DFT results

Calculations on Tb3As2S (space group Immm, #71) with DFT (r2SCAN) (remark: 4f moments left out) yield a magnetization M of 0.0 μB/atom. With DFT (r2SCAN), we obtain for Sr2CaF6 (space group Immm, #71) a magnetization M of 0.0 μB/atom.